Computed values

CHCHCCH* → C2H2* + CHC* on Mo(110) was studied in r2SCAN+rVV10//rev-vdW-DF2 (remark: not checked against measurements), where its ΔrE for separately adsorbed species equals -1.09 eV.